At the transition-state theory on r2SCAN+rVV10 level, MoF6 adsorbed on adsorbate-free amorphous Al2O3 (1.11 nm² slab cell, gas phase at 10 Pa) (remark: one patch of a glass that a learned potential made; the adsorbed molecule has a nearly broken bond) shows a log₁₀ of the equilibrium fractional surface coverage of the undissociated molecule at 250 °C, reactions excluded of 0.0.